Computed values

At the DFT-HSE06 level, Sr2Ge3O8 [P-1] shows a magnetic moment of 0.00 Bohr magnetons per atom.
According to DFT-r2SCAN, CsRbSr2Br6 [Immm] has a magnetic moment of 0.00 Bohr magnetons per atom.
At the DFT-r2SCAN level, cesium potassium manganese oxide (Cs2KMnO4) [P21/m] shows a magnetic moment of 0.00 Bohr magnetons per atom.
According to DFT-r2SCAN, lanthanum platinum arsenide (La2PtAs2) [P63/mmc] has a magnetic moment of 0.00 Bohr magnetons per atom.
At the HSE06+D3 level, potassium platinum bromide (K2PtBr4) [P4/mmm] shows a magnetic moment of 0.00 Bohr magnetons per atom.
At the r2SCAN+U level, Cs2FeInF6 [Fm-3m] shows a magnetic moment of 0.00 Bohr magnetons per atom.
According to DFT-r2SCAN, copper zinc gallium sulfide (CuZnGa4S8) [P1] (remark: the magnetic order is undecided) has a magnetic moment of 0.00 Bohr magnetons per atom.
According to r2SCAN+rVV10, BrCl [P2] has a magnetic moment of 0.00 Bohr magnetons per atom.
According to DFT-r2SCAN, magnesium iron arsenide (MgFe2As2) [P-4m2] has a magnetic moment of 0.00 Bohr magnetons per atom.
At the r2SCAN+rVV10 level, AcPoCl [Pnma] shows a magnetic moment of 0.00 Bohr magnetons per atom.
According to DFT-r2SCAN, thallium chromium sulfide (TlCr5S8) [C2/m] has a magnetic moment of 0.00 Bohr magnetons per atom.
According to DFT-r2SCAN, strontium tantalum molybdenum oxide (Sr2TaMoO6) [C2/m] has a magnetic moment of 0.00 Bohr magnetons per atom.